First-principles data

When Cu(100)-supported Mn2 cluster (most stable flat-lying geometry) is calculated with r2SCAN+rVV10, the shortest Mn-Mn distance within the cluster is 2.73 Å, the shortest distance to a surface Cu atom is 2.50 Å, the net Bader charge on the cluster is 0.92 e, the net Hirshfeld spin moment on the cluster is 0.0 μB and the adhesion energy against the free cluster frozen in this shape (positive if bound) is 5.37 eV.
We ran r2SCAN+rVV10 on acetylacetone (enol) adsorbed on bare monoclinic ZrO2(001) (coverage 0.93 × 10¹⁴ cm⁻², molecular state) (remark: the surface is metastable, as it has a lower form; at best metastable, as a reacted form is lower in r2SCAN+rVV10; a bond of the surface opens) and found that its net Bader charge on the adsorbate is -0.09 e and its vacuum level shift on adsorption is -0.84 eV.
When a surface O atom (bonded to 2 Hf, and to Ga of the adsorbate; level with the adsorbate-free surface's top heavy atom) beside the adsorbed product of the step GaEt3 → GaEt2* + Et* on bare monoclinic-phase HfO$_{2}$ ($\bar{1}$11) substrate (adsorbate coverage of 0.76 per nm²) is calculated with r2SCAN+rVV10 (remark: the product may have lower forms), the shortest bond length O-Hf is 2.03 Å, the longest bond length O-Hf is 2.17 Å and the bond length O-Ga (to the adsorbate) is 1.91 Å.
We ran r²SCAN on interstitial Au in GaAl7N8 in Cm (an ordered alloy) (remark: the spin is unsure; a lower state may be missing) and found that its unpaired electrons (charge +1) is 0.0, its unpaired electrons (charge 0) is 1, its unpaired electrons (charge -1) is 0.0 and its local moment on the Au atom (charge 0, in its PAW sphere) is 0.25 μB.
We ran HSE06 on r2SCAN geometries on a Ga atom (bonded to 4 O at 1.82 to 1.88 Å) (the highest in coupling of 4 such) in amorphous oxide of Ga and Zn in the atomic ratio 2:1 (defect-free, melt-quenched sample 3) (remark: such values missed their lab check; a learned potential made the glass) and found that its quadrupole coupling C_Q of ⁷¹Ga is 19.6 MHz.
When one He atom in amorphous Ta3N5 (at one cell's bottleneck, in a ring of 5 Ta and 5 N atoms, centred 1.65 Å from the nearest atom of the undisturbed glass, closest contact He to Ta 2.02 Å) is calculated with r2SCAN+rVV10 (remark: a learned potential made the glass; bonds of the glass change), the length of the hop over the barrier is 4.0 Å, the largest net move of an atom of the glass in the hop over the barrier is 0.1 Å, the barrier of that single hop from its shallower side (at coarser settings) is 0.72 eV and the barrier of that single hop from its deeper side (at coarser settings) is 0.74 eV.
We ran ωB97X-D3(BJ) on the gas-phase addition of HI to MoOCl$_{3}$ to form Mo(OH)Cl$_{3}$I and found that its Hirshfeld charge on the Mo in the product is 0.67 e.
We ran G0W0@ωB97X-D3(BJ)//ωB97X-D3(BJ) on gaseous Sr(allyl)2 (name: bis(allyl)strontium) (remark: not checked against measurements) and found that its binding energy of occupied level 2 (counted from the highest, with levels of like energy grouped) is 10.7 eV, its binding energy of occupied level 3 (counted from the highest, with levels of like energy grouped) is 11.2 eV, its binding energy of occupied level 4 (counted from the highest, with levels of like energy grouped) is 12.4 eV, its binding energy of occupied level 5 (counted from the highest, with levels of like energy grouped) is 12.9 eV, its binding energy of occupied level 6 (counted from the highest, with levels of like energy grouped) is 14.3 eV and its binding energy of occupied level 7 (counted from the highest, with levels of like energy grouped) is 15.6 eV.
When tantalum impurity atoms dissolved in W$_{2}$C in P$\bar{3}$1m (element-rich limits at μ$_{i}$ = μ$_{i}$(pure element) or where a vacancy formation energy reaches zero, other compounds neglected) is calculated with r²SCAN (remark: not checked against measurements), the equilibrium activation energy of diffusion as an interstitial, from its most stable site (W-rich) is 8.30 eV and the equilibrium activation energy of diffusion as an interstitial, from its most stable site (C-rich) is 8.34 eV.
When an ordered monolayer of the carboxylic acid C7H5F9O2 (R-COOH → RCOO* + H*, R = 1H,1H,2H,2H-perfluorohexyl, H* on a surface anion) on pristine α-Al$_{2}$O$_{3}$(0001) (grafting density 3.41 molecules/nm², 2 per simulation cell) is calculated with r2SCAN+rVV10 on rev-vdW-DF2 geometries (remark: this kind of calculation missed its lab check; such changes were mostly too negative), the change in work function on coating (the step in the vacuum level, with no band bending) is 0.94 eV.
We ran HSE06 on Hf$_{\mathrm{La}}$–N$_{\mathrm{O}}$ in hexagonal La$_{2}$O$_{3}$ (charge +1, spin 1/2, on the O site with 6 La at a mean 2.73 Å, about C1 symmetry, nucleus: O with 4 La at 2.36 to 2.48 Å, 4.88 Å from the atom with the most spin) (remark: this charge is never the stable one) and found that its isotropic ¹⁷O hyperfine coupling a is -4.73 MHz, its axial ¹⁷O hyperfine coupling b (A∥ = a + 2b) is -2.03 MHz, its quadrupole coupling eQVzz/h of ¹⁷O is -0.69 MHz, its field-gradient asymmetry η is 0.54, its net spin on the atom (in its Voronoi cell) is 0.012 electrons and its net s spin on the atom (in its PAW sphere) is 0.001 electrons.
We ran r2SCAN+rVV10 on a parallel bilayer of CdI2-type ZnCl2 on PtS2 with its upper layer shifted 5/6 of the cell's long diagonal from AbC CaB stacking (sites lettered from the bottom, anions in capitals, strained to a common lattice, AbC AbC is at 1/3) (remark: not checked against measurements) and found that its energy relative to AbC AbC stacking is 35.97 meV per unit cell, its interlayer spacing between the facing atomic planes is 3.456 Å and its electrostatic potential step (vacuum above minus below) is 89.5 mV.
We ran optB88-vdW//rev-vdW-DF2 on the reaction Ir(C2H4)2Cp(g) + 5/2 CH3OH(g) → Ir(s) + 9/2 C2H4(g) + 5/2 HCHO(g) (remark: this method missed its lab check, putting depositions too far uphill) and found that its electronic reaction energy is 2.45 eV, its reaction free energy with each gas at 1 bar (200 °C) is -0.66 eV, its reaction free energy with each gas at 1 bar (300 °C) is -1.21 eV and its reaction free energy with each gas at 1 bar (400 °C) is -1.76 eV.
When the band of the Si-O stretch of O bonded to Ga and Si (one mode per cell) at the reacting site before the step O-H* + O-Si(SiCl3)Cl2* → (O)2Si(SiCl3)Cl* + HCl (earlier: Si2Cl6 binds at O-H and loses Cl as HCl; SiCl3 = trichlorosilyl) on OH-terminated amorphous InGaZnO$_{4}$ (6.9 OH nm⁻²) (in-plane cell area of 1.2 nm²) is calculated with rev-vdW-DF2 (remark: not checked against measurements; one small patch, and a learned potential made the glass), the infrared intensity (per cell, field normal to the surface) is 35 km/mol.
When gaseous Fe(CO)4(PF3)⁻ (doublet, anion of: tetracarbonyl(trifluorophosphine)iron) is calculated with ωB97X-D3(BJ) (remark: the ion is at best metastable), the Hirshfeld charge on the Fe atom is -0.19 e, the least positive Hirshfeld charge on one carbonyl ligand is -0.24 e, the most positive Hirshfeld charge on one carbonyl ligand is -0.13 e, the Hirshfeld charge on the trifluorophosphine ligand is -0.13 e, the Hirshfeld spin population on the Fe atom is 0.47 and the lowest Hirshfeld spin population on one carbonyl ligand is 0.00.
When wz-Zn$_{0.67}$Mg$_{0.33}$O with a cation-site Be concentration of 4.17% (fully relaxed, single Zn$_{30}$Mg$_{16}$Be$_{2}$O$_{48}$ SQS) is calculated with HSE06 (remark: not checked against measurements), the lattice constant a is 3.231 Å and the lattice constant c is 5.144 Å.
When CNH(ads) → CN(ads) + H(ads) on Al-terminated NiAl(100) is calculated with r2SCAN+rVV10//rev-vdW-DF2 (remark: not checked against measurements), the reaction energy (each species adsorbed separately) is 0.14 eV.
When gaseous AsH2(NMe2) (name: (dimethylamino)arsine) is calculated with G0W0@ωB97X-D3(BJ)//ωB97X-D3(BJ) (remark: not checked against measurements), the binding energy of occupied level 10 (counted from the highest, with levels of like energy grouped) is 21.3 eV, the binding energy of occupied level 11 (counted from the highest, with levels of like energy grouped) is 23.0 eV and the binding energy of occupied level 12 (counted from the highest, with levels of like energy grouped) is 27.9 eV.
When the elementary step *Al(CH$_{3}$)$_{3}$ + *NiCl$_{2}$ → *Al(CH$_{3}$)$_{3}$Cl + *NiCl on the Ni(111) surface is calculated with harmonic transition-state theory on rev-vdW-DF2 (remark: this method missed its lab check on barriers; a bond is so stretched that an adsorbate may be little more than its pieces; only an estimate, as no saddle converged), the log10 of the backward rate constant in s⁻¹ (300 °C, per site at unit coverages) is 10.5.
When N$_{\mathrm{P}}$–v$_{\mathrm{P}}$ in zinc-blende GaP (charge 0, spin 1/2, about C1 symmetry, nucleus: P with 4 Ga at 2.34 to 2.44 Å, 2.44 Å from the atom with the most spin) is calculated with HSE06 (remark: this charge is never the stable one; the isotropic part lacks core polarization), the principal ³¹P hyperfine value (smallest in size) is 140 MHz, the principal ³¹P hyperfine value (middle in size) is 143 MHz and the principal ³¹P hyperfine value (largest in size) is 201 MHz.
When an O atom (neighbours Ga at 2.00 Å (which has 5 O), In at 2.09 Å (5 O), In at 2.15 Å (5 O), In at 2.36 Å (6 O)) in a-InGaZnO (In:Ga:Zn = 10:1:1) (sample 6, generated by quenching, no defect introduced, smeared by 1 eV, energy axis anchored to the peak position measured for ZnO) is calculated with LAK with a full core hole on r2SCAN geometries (remark: not checked against measurements; a learned potential made the glass), the peak cross-section of the O K-edge absorption (1st of 2 peaks) is 0.97 Mb and the peak cross-section of the O K-edge absorption (2nd of 2 peaks) is 0.76 Mb.
When gaseous Ti(CF3)Cl3 (name: trichloro(trifluoromethyl)titanium) is calculated with G0W0@ωB97X-D3(BJ)//ωB97X-D3(BJ) (remark: not checked against measurements), the binding energy of occupied level 13 (counted from the highest, with levels of like energy grouped) is 23.3 eV, the binding energy of occupied level 14 (counted from the highest, with levels of like energy grouped) is 25.2 eV, the binding energy of occupied level 15 (counted from the highest, with levels of like energy grouped) is 38.1 eV and the binding energy of occupied level 16 (counted from the highest, with levels of like energy grouped) is 40.5 eV.
When the hydrolysis of the Si-Si bond in Si(SiH$_{3}$)(OH)$_{2}$-SiH$_{3}$ (a cluster model of silicon) in aqueous solution (in neat water with 4 additional explicit waters, direct route without adduct formation) is calculated with ωB97M-V/SMD//B3LYP-D4 (remark: this method missed its lab check), the electronic energy of the reactant complex relative to the separated reactants is -48.4 kJ/mol, the electronic energy of the first transition state relative to the separated reactants (Si-O forms, Si-Si breaks and H transfer) is 27.3 kJ/mol, the electronic energy of the intermediate relative to the separated reactants (with the bond broken and a new group on the center) is 15.6 kJ/mol, the electronic energy of the second transition state relative to the separated reactants (H transfer) is 20.9 kJ/mol and the electronic energy of the product complex relative to the separated reactants is -148.9 kJ/mol.
When an As vacancy near the interface of pseudomorphic In0.5Ga0.5As on InP(001) (3.7 Å into the In0.5Ga0.5As from interface 1, at a site bonded to 2 Ga + 2 In) is calculated with HSE06 (remark: one site in one model), the net spin moment (charge state +3) is 0.00 μB and the shortest distance across the vacancy, In-In (charge state +3) is 5.01 Å.
We ran r2SCAN on HSE06 geometries on Sr$_{\mathrm{Hf}}$–v$_{\mathrm{O}}$ in ordered Hf$_{0.5}$Zr$_{0.5}$O$_{2}$ in Pc (polar orthorhombic phase, Hf and Zr in alternate (001) planes, charge -1, spin 1/2, on the O site with 2 Hf and 1 Zr at a mean 2.11 Å, about C1 symmetry, nucleus: O with 2 Hf at 2.03 to 2.23 Å and 1 Zr at 2.15 Å, 4.03 Å from the atom with the most spin) and found that its quadrupole coupling eQVzz/h of ¹⁷O is 1.50 MHz and its net spin on the atom (in its Voronoi cell) is 0.034 electrons.
When a surface Ta atom (bonded to 5 N, and to S of the adsorbate; 0.7 Å below the adsorbate-free surface's top heavy atom) beside intact adsorbed H2S on bare cubic TaN(100), distorted (coverage 0.65 per nm²) is calculated with RPBE ΔSCF on r2SCAN+rVV10 geometries (remark: its lab check passed, but had no case like this; the thin slab distorts; the surface is metastable, as it has a lower form; the slab is probably too thin, so it may be 0.4 eV off; its calibration, in a metal, may not carry over; at best metastable, as a reacted form is lower), the core-level Ta 4f7/2 binding energy (from the Fermi level, calibrated to one measured line) is 23.75 eV.
We ran HSE06 on r2SCAN+rVV10 geometries on B1-phase AlN with Ca occupying 4.17% and Ge occupying 4.17% of cation sites (fully relaxed, single Al$_{44}$Ca$_{2}$Ge$_{2}$N$_{48}$ SQS) (remark: the same calculation in r2SCAN+rVV10 missed its lab check) and found that its energy relative to the wurtzite phase is 347.9 meV per formula unit.
We ran HSE06 on C$_{\mathrm{Si}}$–Zr$_{\mathrm{Si}}$ in α-quartz SiO$_{2}$ (charge +1, spin 1/2, about C1 symmetry, nucleus: Si with 4 O at 1.61 to 1.62 Å, 3.91 Å from the atom with the most spin) (remark: the isotropic part lacks core polarization) and found that its principal ²⁹Si hyperfine value (smallest in size) is 0.58 MHz, its principal ²⁹Si hyperfine value (middle in size) is 1.29 MHz and its principal ²⁹Si hyperfine value (largest in size) is 1.37 MHz.
When O$_{2}$ on clean TiC(100) (coverage 0.82 × 10¹⁴ cm⁻², molecular state) is calculated with RPBE (remark: the same calculation in r2SCAN+rVV10 missed its lab check; at best metastable, as a reacted form is lower in r2SCAN+rVV10), the adsorption energy (negative if bound) is -0.21 eV.
We ran harmonic transition-state theory on optB88-vdW//rev-vdW-DF2 on Si$_{2}$Cl$_{6}$* ⟶ SiCl$_{2}$SiCl$_{3}$* + Cl* on a 8.1 nm⁻² Cl-precovered, Si-terminated CoSi$_{2}$(111) surface (in-plane cell area 1.12 nm²) (remark: the same calculation in rev-vdW-DF2 missed its lab check on clean surfaces' barriers; the surface itself rearranges; the saddle has no imaginary mode on a rigid slab; the layer rearranges into a higher form than its reference, and a lower one may exist; the saddle is mainly another motion than the bond's breaking; may be too fast, as any rise to the separated fragments isn't counted) and found that its log10 of the forward rate constant in s⁻¹ (200 °C) is -27.7, its log10 of the forward rate constant in s⁻¹ (300 °C) is -20.9 and its log10 of the forward rate constant in s⁻¹ (400 °C) is -16.0.
We ran rev-vdW-DF2//r2SCAN+rVV10 on the reaction Pb* + CO(g) → Pb(CO)* at a top Pb atom (originally bonded to 7 F) on PbF$_{2}$ (β polymorph), (111) surface (surface area of 1.35 nm² per cell) (remark: not checked against measurements; a state may be metastable) and found that its reaction energy of the ligand's uptake is 1.60 eV.
When an O atom (bonded to 4 In at 2.07 to 2.30 Å) in a-InGaZnO (In:Ga:Zn = 3:2:1) (defect-free, melt-quenched sample 6) is calculated with HSE06 on r2SCAN geometries (remark: such values missed their lab check; a learned potential made the glass), the quadrupole coupling C_Q of ¹⁷O is -1.72 MHz.